DFT results

| Compound | Case | Theory | Remark | IE shift vs. bare film (from bulk E<sub>v</sub>, avg. of both faces) [eV] |
|---|---|---|---|---|
| freestanding (010)-oriented HfO<sub>2</sub> thin film 6 cation layers thick, cut from the ferroelectric orthorhombic Pca2_1 phase | P ∥ c, 1 NH<sub>3</sub>(ads) per face, 26 Å² cell | HSE06 on r²SCAN+rVV10 geometries | not checked against measurements; the bare film is only metastable; sensitive to the arrangement of H | -2.16 |
| freestanding (101)-oriented Hf<sub>0.5</sub>Zr<sub>0.5</sub>O<sub>2</sub> thin film 8 cation layers thick, cut from the ferroelectric orthorhombic Pca2_1 phase | polar axis: c, ordering: alternate Hf and Zr planes, adsorbate loading per face: 3 HF per 37 Å² | r²SCAN+rVV10 | not checked against measurements; the bare film is only metastable; it may have no barrier to the lower form; sensitive to the arrangement of H; only metastable | 0.57 |